DFT results

Compound & Space group & System & Functional & Remark & Result \\
\hline
HfPtS₄ & P2/m & (100) plane strained biaxially by +3% & CHGNet 0.3.0+D3(BJ) (machine-learned potential) & doubtful: it relaxed to a cell whose proportions differ from the given one's by over 8% & energy relative to the unstrained cell 9.888 meV/atom; mean in-plane stress, positive in tension 2.752 GPa \\
MoHfP₂ & P-3m1 & uniaxial [11-20] strain of +2.4% & PET-OMat-S (machine-learned potential) & - & energy relative to the unstrained cell 4.431 meV/atom; uniaxial stress, positive in tension 3.577 GPa \\
ordered In₀.₅Al₀.₅P₀.₅Sb₀.₅ & R3m & (0001) plane strained biaxially by +2% & r²SCAN+D3(BJ) & - & energy relative to the unstrained cell 8.724 meV/atom; mean in-plane stress, positive in tension 2.543 GPa \\
Ba3Sn2TiO9 & P4/mmm & +0.8% biaxial strain in the (100) plane & rigid-ion Morse (force field) & - & energy relative to the unstrained cell 1.457 meV/atom; mean in-plane stress, positive in tension 2.106 GPa \\
ordered Hg₀.₅Cd₀.₅S₀.₅Te₀.₅ & R3m & (10-10) plane strained biaxially by +1.5% & LDA & - & energy relative to the unstrained cell 2.535 meV/atom; mean in-plane stress, positive in tension 0.991 GPa \\
MoO₃ & - & two-dimensional (2D) nanosheet, -0.8% equibiaxial in-plane strain & PET-OMAD-S (machine-learned potential) & - & energy relative to the unstrained cell 1.132 meV/atom; mean in-plane stress, positive in tension -1.325 N/m \\
TiNbAl₆ & C2/m & (100) biaxial strain, ε∥ = -3.6%, ε⊥ = 0 & PET-MAD-S 1.6 (machine-learned potential) & - & energy relative to the unstrained cell 39.35 meV/atom; mean in-plane stress, positive in tension -12.40 GPa \\
ordered Ba₀.₅Sr₀.₅RuO₃ & Amm2 & (001) plane strained biaxially by +1.2% & MACE-MPA-0 (machine-learned potential) & - & energy relative to the unstrained cell 2.982 meV/atom; mean in-plane stress, positive in tension 3.016 GPa \\
ordered CdTe₀.₂₅S₀.₂₅Se₀.₅ & P3m1 & (0001) biaxial strain, ε∥ = +3%, ε⊥ = 0 & PBEsol & - & energy relative to the unstrained cell 16.25 meV/atom; mean in-plane stress, positive in tension 3.002 GPa \\
rutile SnO2 & P42/mnm & -0.75% uniaxial strain along [001] & CHGNet 0.3.0+D3(BJ) (machine-learned potential) & - & energy relative to the unstrained cell 0.492 meV/atom; uniaxial stress, positive in tension -1.811 GPa \\
ordered Mg₀.₅Zn₀.₅O & P3m1 & (0001) plane strained biaxially by +1.5% & rigid-ion Morse (force field) & - & energy relative to the unstrained cell 2.194 meV/atom; mean in-plane stress, positive in tension 1.811 GPa \\
BiSbSeTe₂ & R3m & (0001) biaxial strain, ε∥ = +1.5%, ε⊥ = 0 & PET-OMAD-S+D3(BJ) (machine-learned potential) & - & energy relative to the unstrained cell 3.899 meV/atom; mean in-plane stress, positive in tension 1.415 GPa \\
In₃V₃N₈ & Pm & (001) plane strained biaxially by +3.6% & PBE & - & energy relative to the unstrained cell 17.88 meV/atom; mean in-plane stress, positive in tension 5.407 GPa \\
BaPCl & Cc & (001) plane strained biaxially by -2% & PET-OMAD-S (machine-learned potential) & - & energy relative to the unstrained cell 3.410 meV/atom; mean in-plane stress, positive in tension -0.921 GPa \\
ordered Mg₀.₄Zn₀.₆S & R3m & (0001) plane strained biaxially by -1.5% & PET-MAD-S 1.6+D3(BJ) (machine-learned potential) & - & energy relative to the unstrained cell 4.099 meV/atom; mean in-plane stress, positive in tension -2.128 GPa \\
ordered Al₀.₅Ga₁.₅O₃ & R3 & (0001) biaxial strain, ε∥ = +3%, ε⊥ = 0 & PET-OMat-S (machine-learned potential) & - & energy relative to the unstrained cell 26.68 meV/atom; mean in-plane stress, positive in tension 13.68 GPa \\
Hg₂ZnTe₃ & Imm2 & (010) plane strained biaxially by +0.75% & Stillinger-Weber (force field) & - & energy relative to the unstrained cell 0.781 meV/atom; mean in-plane stress, positive in tension 0.523 GPa \\
TlInS₃ & R3m & (0001) plane strained biaxially by -1% & PBE+D3(BJ) & - & energy relative to the unstrained cell 1.821 meV/atom; mean in-plane stress, positive in tension -1.249 GPa \\
ordered Mg₀.₆₂₅Zn₀.₃₇₅O & R3m & (0001) plane strained biaxially by -1% & PBE & - & energy relative to the unstrained cell 2.450 meV/atom; mean in-plane stress, positive in tension -3.707 GPa \\
Zn2SeS & P3m1 & +2% uniaxial strain along [11-20] & PBEsol & - & energy relative to the unstrained cell 2.124 meV/atom; uniaxial stress, positive in tension 1.629 GPa \\
PbCdSSe & P63mc & -2.25% uniaxial strain along [0001], other dimensions held & PET-OMat-S (machine-learned potential) & - & energy relative to the unstrained cell 3.119 meV/atom; uniaxial stress, positive in tension -1.553 GPa \\
Sn5SbAs6 & Cm & -0.5% biaxial strain in the (100) plane & PET-OMAD-S (machine-learned potential) & - & energy relative to the unstrained cell 0.244 meV/atom; mean in-plane stress, positive in tension -0.221 GPa \\
InAlAsBi & Pmm2 & strained +3.6% in shear between [010] and [001] & RPBE & - & energy relative to the unstrained cell 3.668 meV/atom; shear stress 1.011 GPa \\
ordered CuIn₀.₅Al₀.₅O₂ & C2/m & uniaxial [100] strain of +1% & PBEsol & - & energy relative to the unstrained cell 1.001 meV/atom \\